Computed values

| compound | symmetry | case | method | remark | result |
|---|---|---|---|---|---|
| titanium disilicide (TiSi2) | Fddd | freestanding 1.7 nm (001) film, cell with a < b < c, thickness: 8 atomic layers, top-face H coverage: 5.1 at./nm² (ordered adlayer), 300 K, transport direction: [1-10], site-projected in atomic spheres | r2SCAN | - | share of the ballistic conductance (on the adsorbed H) 0.2 %; share of the ballistic conductance (layer 1 from the top, Ti/Si) 14.4 %; share of the ballistic conductance (layer 2 from the top, Ti/Si) 10.8 %; share of the ballistic conductance (layer 3 from the top, Ti/Si) 11.0 %; share of the ballistic conductance (layer 4 from the top, Ti/Si) 10.8 %; share of the ballistic conductance (layer 5 from the top, Ti/Si) 10.9 % |
| iridium monosilicide (IrSi) | Pnma | freestanding 1.11 nm (100) film, 12 atomic layers, Si termination top and bottom, bulk-truncated d12(Si–Ir) = 1.00 Å, 300 K, I ∥ [010], site-projected within atomic spheres | r2SCAN | - | share of the ballistic conductance (layer 1 from the top, Si) 1.6 %; share of the ballistic conductance (layer 2 from the top, Ir) 23.6 %; share of the ballistic conductance (layer 3 from the top, Si) 1.1 %; share of the ballistic conductance (layer 4 from the top, Si) 1.2 %; share of the ballistic conductance (layer 5 from the top, Ir) 21.6 %; share of the ballistic conductance (layer 6 from the top, Si) 1.0 % |
| cobalt monosilicide (CoSi) | P2_13 | freestanding 0.44 nm (100) film, N = 8 atomic layers, both surfaces ending in Co/Si, truncated 1.32 Å above the next Co/Si layer, T = 300 K, J ∥ lower-conductance in-plane <100> axis, atomic-sphere-projected weights | r2SCAN | magnetic here, unlike the bulk, perhaps spuriously; functionals differ widely on its moments | share of the ballistic conductance (layer 7 from the top, Co) 16.5 %; share of the ballistic conductance (layer 8 from the top, Si) 4.2 % |
| iridium (Ir) | Fm-3m | freestanding 1.16 nm (100) film, 6 atomic layers thick, top surface covered by an ordered nitrogen overlayer at 6.7 atoms nm⁻², T = 300 K, current ∥ [011], from atomic-sphere projections | r2SCAN | the adsorbed layer is unstable against desorbing as molecules | share of the ballistic conductance (on the adsorbed N) 1.7 %; share of the ballistic conductance (layer 1 from the top) 14.8 %; share of the ballistic conductance (layer 2 from the top) 17.5 %; share of the ballistic conductance (layer 3 from the top) 15.5 %; share of the ballistic conductance (layer 4 from the top) 14.3 %; share of the ballistic conductance (layer 5 from the top) 16.9 % |
| copper (Cu) | Fm-3m | freestanding 4.05 nm (110) film, 32 atomic layers thick, [1-10] transport at 300 K, states projected onto atom-centered spheres | r2SCAN | - | share of the ballistic conductance (layer 7 from the top) 3.2 %; share of the ballistic conductance (layer 8 from the top) 3.1 %; share of the ballistic conductance (layer 9 from the top) 3.1 %; share of the ballistic conductance (layer 10 from the top) 3.1 %; share of the ballistic conductance (layer 11 from the top) 3.1 %; share of the ballistic conductance (layer 12 from the top) 3.1 % |
| osmium (Os) | P6_3/mmc | freestanding 1.19 nm (10-10) film, 10 atomic planes, top and bottom Os-terminated, each 0.79 Å from the next plane inward as cut, 300 K, [1-210] transport direction, from projections on atom-centered spheres | r2SCAN | magnetic here, unlike the bulk, perhaps spuriously; functionals differ widely on its moments | share of the ballistic conductance (layer 1 from the top) 13.3 %; share of the ballistic conductance (layer 2 from the top) 10.4 %; share of the ballistic conductance (layer 3 from the top) 9.2 %; share of the ballistic conductance (layer 4 from the top) 8.2 %; share of the ballistic conductance (layer 5 from the top) 8.9 % |
| cobalt aluminide (CoAl) | Pm-3m | freestanding 0.71 nm (100) film, conduction along [010] at 300 K, decomposed by atomic-sphere projection, 5 layers of atoms, each face ending in aluminum | PBEsol | - | share of the ballistic conductance (layer 1 from the top, Al) 4.7 %; share of the ballistic conductance (layer 2 from the top, Co) 44.4 %; share of the ballistic conductance (layer 3 from the top, Al) 1.9 % |
| PtAl | P213 | free-standing 0.75 nm diameter [111] nanowire, 26 atoms per repeat, as Al13Pt13, 300 K, current along the wire, by projection on atomic spheres | r2SCAN | partly reconstructed from the ideal cut; very sensitive to the Fermi level | share of the ballistic conductance (on the undercoordinated atoms) 99.0 % |